When GdCrTeO$_6$ in P-31c, no. 163 is calculated with r2SCAN+U shifted to the HSE06 gap, the ordinary-ray index of refraction at a wavelength of 589 nm is 2.02 and the refractive index along the c axis at 589 nm is 1.94.
We ran r2SCAN+rVV10 shifted to the HSE06 gap on ordered W$_{0.5}$Mo$_{0.5}$Te$_{1.5}$Se$_{0.5}$ in P3m1, no. 156 and found that its ordinary-ray index of refraction at a wavelength of 589 nm is 4.97 and its refractive index along the c axis at 589 nm is 3.99.
We ran r2SCAN+rVV10 shifted to the HSE06 gap on C10H14CuO4 in P21/c and found that its refractive index at 8° from [001] at a wavelength of 589 nm is 1.63, its RI at 589 nm (along b) is 1.74 and its n (λ = 589 nm, E nearly ⊥ bc) is 1.85.
We ran r2SCAN+rVV10 shifted to the HSE06 gap on K$_3$Ac$_2$BiS$_6$ in C2/m, no. 12 and found that its refractive index at 589 nm normal to the ab plane is 2.29, its refractive index n along [100] at λ = 589 nm is 2.45 and its RI at 589 nm (along b) is 2.45.
We ran r2SCAN shifted to the HSE06 gap on LuSb2O4I in P4/mmm and found that its ordinary-ray index of refraction at a wavelength of 589 nm is 2.99 and its refractive index along the c axis at 589 nm is 2.79.
We ran r2SCAN shifted to the HSE06 gap on Li$_2$(SH)(SeH) in Pmc2$_1$, no. 26 and found that its refractive index n along [100] at λ = 589 nm is 1.81, its RI at 589 nm (along b) is 1.83 and its refractive index along the c axis at 589 nm is 1.88.
When CsTc(O$_2$)$_2$NCl in P2$_1$2$_1$2$_1$, no. 19 is calculated with r2SCAN shifted to the HSE06 gap, the refractive index n along [100] at λ = 589 nm is 1.89, the RI at 589 nm (along b) is 1.87 and the refractive index along the c axis at 589 nm is 1.87.
When K2BaSb2O7 in I4/mmm is calculated with r2SCAN shifted to the HSE06 gap, the ordinary-ray index of refraction at a wavelength of 589 nm is 2.20 and the refractive index along the c axis at 589 nm is 2.12.